formula & space group & case & theory & remark & result \\
\hline
aqueous deprotonation step [RuF4(H2O)2]⁻ → [RuF4(OH)(H2O)]²⁻ + H⁺ & - & - & r2SCAN-D4/SMD//B3LYP-D4 with 12 explicit outer waters & the same calculation in ωB97M-V/SMD missed its lab check; the method's mean absolute error on like measurements is 2.6 log units & pK_a at 25 °C 5.7 \\
Br-covered Ru(0001) (1.0 Br atoms per nm² on the terrace) & - & etch step *Ru + *Br → RuBr(g) (the Ru is an adatom, and takes Br from the terrace), A = 1.01 nm² per surface cell & rev-vdW-DF2//r2SCAN+rVV10 & not checked against measurements; the open-shell product is less sure & energy change of reaction through to fully separated products 6.04 eV; desorption energy of the gaseous product from its lowest adsorbed form found 5.84 eV \\
isolated neutral Nb–Cs diatomic system & - & energetically most favorable electronic state identified & scalar-relativistic r2SCAN & - & energy of the highest occupied orbital at an internuclear distance of 2.4 Å -2.65 eV; energy of the highest occupied orbital at an internuclear distance of 2.6 Å -2.71 eV; energy of the highest occupied orbital at an internuclear distance of 2.8 Å -2.47 eV \\
monoclinic HfO2 & P21/c & interstitial F next to interstitial H, net spin 1 μB at charge +1 and 0 μB at charge 0 & HSE06 & such barriers missed their lab check, and real ones can be far lower & classical electron capture barrier at charge +1 from the configuration coordinate diagram 1.36 eV \\
nitrided SiO$_2$ on the (11$\bar{2}$0) face of 4H-SiC & - & O atom (bonded to 2 Si at 1.62 Å with an angle of 132°; 5.5 Å into the amorphous SiO2 from the interface) in a stack & HSE06 & one small model of the interface & IAO-derived net atomic charge q(O) in the ground state -0.92 e \\
the gas-phase ligand exchange Al(CH3CH(CH3)O)(CH3)2 + AlCl3 → Al(CH3)2Cl + Al(CH3CH(CH3)O)Cl2 & - & - & r2SCAN-D4//ωB97X-D3(BJ) & not checked against measurements & 298 K reaction enthalpy -15.3 kJ mol⁻¹ \\
Hf$_5$Ir$_3$ & No. 193 & structure optimized with r2SCAN & r2SCAN with spin–orbit coupling + Boltzmann transport with a constant mean free path & not checked against measurements & transverse orbital magnetoresistance Δρ/ρ at Bλ = 100 T nm (averaged over three axes) 4.4 %; transverse orbital magnetoresistance Δρ/ρ at Bλ = 1000 T nm (averaged over three axes) 88 %; orbital contribution to the longitudinal magnetoresistance at Bλ = 100 T nm, averaged over x, y and z 2.0 %; orbital contribution to the longitudinal magnetoresistance at Bλ = 1000 T nm, averaged over x, y and z 28 % \\
N on Si's site near the interface of Al2O3 on Si(001) & - & 3.5 Å into the Si from interface 1, the upper (001) face of Si against Al2O3 & HISS & one site in one model; shallow levels aren't counted; includes a wider rearrangement of the stack & stable charge state at the Si VBM 1 e; defect charge state with the Fermi level at the Si conduction band edge -1 e \\
W/W(211), single adatom & - & - & transition-state theory on PBEsol & the same calculation in r2SCAN+rVV10 missed its lab check on barriers; the prefactor is assumed, and may be tenfold off & atomic exchange rate per path, adatom with surface atom, at 25 °C 1.8e-19 s⁻¹; atomic exchange rate per path, adatom with surface atom, at 100 °C 3.1e-13 s⁻¹; atomic exchange rate per path, adatom with surface atom, at 250 °C 4.1e-06 s⁻¹; atomic exchange rate per path, adatom with surface atom, at 400 °C 0.036 s⁻¹ \\
bare (111) face of copper & - & reaction HfCl4 → HfCl3* + Cl* at a full inhibitor layer of 3-hexyne (bound by hexyne → C6H9* + ½ H2; 2.7 per nm²), slab cell with a surface area of 1.48 nm² & rev-vdW-DF2//r2SCAN+rVV10 & not checked against measurements; the inhibitors move aside, over an unknown barrier & saddle-point energy relative to the isolated reactants -0.24 eV; reaction barrier from the adsorbed state 0.41 eV; increase in TS energy caused by the inhibitor, relative to the uninhibited surface, each at its best site 0.40 eV; reaction energy before product desorption, relative to the separated reactants -0.35 eV \\
8-formula-unit BaTiO$_3$ perovskite supercell with 4 Sn substituted for Ti & - & single quasi-random supercell, zero stress & HSE06 on r2SCAN+rVV10 geometries & not checked against measurements & ΔE$_f$ w.r.t. 0.5 BaTiO$_3$ + 0.5 BaSnO$_3$ (both perovskite) -0.9 meV per formula unit \\
AlN(0001) with 75% of the surface Al atoms bearing NH$_2$ and 25% bearing NH$_3$ & - & reaction Ru(dmbd)(CO)3 → Ru(dmbd)(CO)2* + CO (Ru(dmbd)(CO)3 = tricarbonyl(2,3-dimethylbutadiene)ruthenium), slab cell with a surface area of 1.00 nm² & optB88-vdW//r2SCAN+rVV10 & not checked against measurements; the polar slab has an unscreened field & reaction energy before product desorption, relative to the separated reactants 0.45 eV; energy of the separated products relative to the separated reactants 0.72 eV; annealed-surface reaction energy, separated reactants to separated products 0.50 eV; desorption energy E$_{des}$ of the gas-phase product 0.28 eV \\
an intermediate of the gas-phase oxidative addition Pt(CH3)2 + Si2H6 → Pt(SiH3)2(CH3)2 & - & singlet, with both the old and the new bonds & ωB97X-D3(BJ) & - & relative entropy at 298 K and 1 bar (vs. separated reactants) -171.0 J/(mol K); Pt–H bond length for the shorter additional bond between the two reactants 1.77 angstrom; Mayer bond order of the shorter additional Pt-H bond between the two reactants 0.32; Pt–H bond length for the longer additional bond between the two reactants 1.78 angstrom; Pt-H Mayer bond index for the longer of the additional bonds between the reactant fragments 0.32; q$_{Hirshfeld}$ (first reactant fragment) -0.04 e \\
the aqueous cleavage of the Ge-Si bond of Ge(OH)2F-SiH3 (a cluster model of SiGe) by F⁻ & - & 3 further explicit waters, etchant at 1 mol/L, associative path & r2SCAN-D4/SMD//B3LYP-D4 & this method missed its lab check & Gibbs free energy of the reactant complex relative to the separated reactants at 25 °C 12.6 kJ mol⁻¹; G(first intermediate, adduct) − G(separated reactants) at 25 °C -1.4 kJ mol⁻¹; free energy of the second transition state (Ge–Si bond breaking) relative to the isolated reactants at 25 °C 145.2 kJ mol⁻¹; G$_{rel}$ of intermediate 2 after bond scission and attachment of a new group to the center (25 °C, reference: separated reactants) 136.4 kJ mol⁻¹; ΔG of the product complex vs. separated reactants (25 °C) -27.7 kJ mol⁻¹ \\
amorphous Ga2O3 & - & nearest metal to an H on metal at an O vacancy holding two H (charge 0) & HSE06 ΔSCF on r2SCAN geometries & not checked against measurements; a learned potential made the glass & mean Ga 2p core-level binding-energy shift over 8 Ga sites (relative to the Ga mean in the defect-free film) 0.06 eV; min. ΔBE(Ga 2p) (8 Ga sites, vs. mean Ga BE of the defect-free film) -0.47 eV; E$_b$(Ga 2p, highest of 8 Ga sites) − E$_b$(Ga 2p, defect-free film mean) 0.61 eV; Ga 2p binding energy shift scatter (1σ, 8 sites where the selected atom is Ga) 0.34 eV \\
NO* dissociation to N* and O* on the Al/Rh-terminated RhAl(110) surface & - & - & optB88-vdW//rev-vdW-DF2 & not checked against measurements & energy of reaction with all species adsorbed separately -2.43 eV \\